First-principles data

Q: What does PET-OMat-S (machine-learned potential) give for InAlNSb (P3m1) (+2% uniaxial strain along [0001])?
A: The lowest optical phonon at the zone centre (negative if imaginary) is 58.94 cm⁻¹.

Task: estimate the LDA result for GaAl2P3 (P3m1).
Answer: lowest optical phonon at the zone centre (negative if imaginary) 80.99 cm⁻¹

Task: estimate the LDA result for Al4PAs3 (Amm2).
Answer: lowest optical phonon at the zone centre (negative if imaginary) 74.13 cm⁻¹

Q: What does r2SCAN give for marcasite-type RuSb2 (biaxial ε∥ = +1.5%, (100) plane)?
A: The lowest optical phonon at the zone centre (negative if imaginary) is 93.85 cm⁻¹.

Task: estimate the MACE-MPA-0 (machine-learned potential) result for Sr2HfZrO6 (P4/m).
Answer: lowest optical phonon at the zone centre (negative if imaginary) 23.88 cm⁻¹

Q: What does PET-OMat-S (machine-learned potential) give for CdBe4S4Te (R3m)?
A: The lowest optical phonon at the zone centre (negative if imaginary) is 29.06 cm⁻¹.

Task: estimate the GFN1-xTB (tight binding) result for In6P5N (P31m).
Answer: lowest optical phonon at the zone centre (negative if imaginary) 47.98 cm⁻¹

Q: What does LDA give for ZrSe2 (P-3m1) (uniaxial [11-20] strain of -4.5%)?
A: The lowest optical phonon at the zone centre (negative if imaginary) is 116.4 cm⁻¹.

Q: What does EAM (force field) give for PdNi (Pmmn)?
A: The lowest optical phonon at the zone centre (negative if imaginary) is 106.8 cm⁻¹.

Q: What does PBE+rVV10L give for zinc-blende SiGe (F-43m) (+2.4% biaxial strain in the (110) plane, other dimensions held)?
A: The lowest optical phonon at the zone centre (negative if imaginary) is 377.5 cm⁻¹.

Task: estimate the SevenNet-l3i5+D3(BJ) (machine-learned potential) result for Pb2ZrTiO6 (Amm2).
Answer: lowest optical phonon at the zone centre (negative if imaginary) 18.68 cm⁻¹

Task: estimate the MACE-MPA-0 (machine-learned potential) result for SiO2 (Pna21) (uniaxial [001] strain of +1.6%).
Answer: lowest optical phonon at the zone centre (negative if imaginary) 85.03 cm⁻¹

Q: What does PBE give for HgZn3S4 (P3m1) (biaxial ε∥ = -0.75%, (0001) plane)?
A: The lowest optical phonon at the zone centre (negative if imaginary) is 31.69 cm⁻¹.

Task: estimate the PET-OMat-S (machine-learned potential) result for a free-standing 2D crystal of V2Cl3Br3.
Answer: lowest optical phonon at the zone centre (negative if imaginary) 65.98 cm⁻¹

Task: estimate the SevenNet-0 (machine-learned potential) result for Sc3C2Br (P-3m1).
Answer: lowest optical phonon at the zone centre (negative if imaginary) 62.94 cm⁻¹

Task: estimate the LDA result for CuSbF2Cl2 (P4mm) (remark: doubtful).
Answer: lowest optical phonon at the zone centre (negative if imaginary) -76.19 cm⁻¹

Task: estimate the PBEsol result for TlGaPAs (Pmm2) (uniaxial [001] strain of +2%).
Answer: lowest optical phonon at the zone centre (negative if imaginary) 48.47 cm⁻¹

Task: estimate the PET-MAD-S 1.6 (machine-learned potential) result for Al5C3P (P63mc).
Answer: lowest optical phonon at the zone centre (negative if imaginary) 54.76 cm⁻¹

Task: estimate the MACE-MPA-0 (machine-learned potential) result for MoFeP2 (P-3m1).
Answer: lowest optical phonon at the zone centre (negative if imaginary) 162.9 cm⁻¹

Q: What does PBE give for Sr2TiPbO6 (P4/mmm)?
A: The lowest optical phonon at the zone centre (negative if imaginary) is -284.4 cm⁻¹.

Task: estimate the bond-order (force field) result for CdZnTe2 (P3m1) (biaxial ε∥ = -0.8%, (0001) plane).
Answer: lowest optical phonon at the zone centre (negative if imaginary) 61.88 cm⁻¹

Q: What does PBEsol+D3(BJ) give for AgCuCl2 (P3m1) (P = 6 GPa) (remark: doubtful: it relaxed to a cell whose proportions differ from the given one's by over 8%)?
A: The lowest optical phonon at the zone centre (negative if imaginary) is -43.97 cm⁻¹.

Task: estimate the GFN1-xTB (tight binding) result for Ge3C (P3m1).
Answer: lowest optical phonon at the zone centre (negative if imaginary) 42.28 cm⁻¹

Q: What does MACE-MPA-0+D3(BJ) (machine-learned potential) give for InAlSe3 (R32)?
A: The lowest optical phonon at the zone centre (negative if imaginary) is 49.26 cm⁻¹.